Crystal; System; Functional; Remark; Mean optical permittivity
tetragonal (P42/nmc) Hf0.5Zr0.5O2 with Er on 6.25% of the cation sites and compensating vacancies on 1.56% of the O sites; clamped to the polar phase's (001) plane at 0% biaxial strain, in its own lowest orientation, one quasi-random Hf15Zr15Er2O63 cell; LDA; "not checked against measurements; the tetragonal cell is distorted, and is tetragonal only on average"; 5.27
Ca-doped, O-deficient tetragonal Hf0.5Zr0.5O2 (P42/nmc) with Ca on 6.25% of cation sites and compensating vacancies on 3.12% of O sites; lattice-matched to the polar phase's (001) plane under 0% biaxial strain, own minimum-energy orientation, cation disorder from a single Hf15Zr15Ca2O62 SQS; LDA; "not checked against measurements; the tetragonal cell is distorted, and is tetragonal only on average"; 5.20